tetragonal Co<sub>2</sub>PO<sub>4</sub> [I-42d]
functional: r²SCAN
density: 4.54 g/cm³
cohesive energy: 5.02 eV/atom

rhombohedral Ba<sub>5</sub>H<sub>8</sub>Cl<sub>2</sub> [R3m]
functional: r2SCAN+rVV10
net moment: 0.00 μB/atom

hexagonal HgPb<sub>2</sub>F<sub>6</sub> [P-62c], compare: mixture
functional: LDA
volume in LDA: 13.72 Å³ per atom
formation energy in LDA: -2.195 eV per atom

La2Au3Sn6 [I4mm]
functional: r²SCAN
net moment: 0.00 μB/atom

tetragonal W<sub>2</sub>K<sub>4</sub>OCl<sub>10</sub> [I4/mmm]
functional: r2SCAN+rVV10
density: 3.43 g/cm³
energy above competing phases: -26 meV/atom
cohesive energy: 3.97 eV/atom

Ni3MoTe4 [P-43m]
functional: r²SCAN
energy of formation: -0.18 eV/atom

orthorhombic SOF<sub>4</sub> [Imm2]
functional: r2SCAN+rVV10
energy of formation: -1.68 eV/atom

rhombohedral ReVBr<sub>6</sub> [R3]
functional: r2SCAN+U+rVV10
spin polarisation of a current along its best direction: 0.0 %
largest altermagnetic splitting: 0.00 eV
mean altermagnetic splitting: 0.000 eV

orthorhombic MnAgCl<sub>4</sub> [Fdd2]
functional: r2SCAN+U
density: 3.67 g/cm³
energy above competing phases: 24 meV/atom
states at Fermi level: 0.50 per eV per atom

monoclinic Cr<sub>3</sub>AlLi<sub>4</sub>O<sub>8</sub> [P2/m]
functional: r2SCAN+U
largest atomic moment: 2.41 μB
magnetisation: 0.00 T
lead of parallel spins over the best other order: -50 meV per magnetic atom

tetragonal WO<sub>3</sub> [P4/ncc]
functional: r²SCAN
energy of formation: -2.31 eV/atom
experimental value: WO3 (yellow, P21/c): formation enthalpy -840 kJ/mol (298 K)

trigonal Sn<sub>2</sub>Ir<sub>2</sub>Mg [P-3m1]
functional: r²SCAN
volume: 18.8 Å³/atom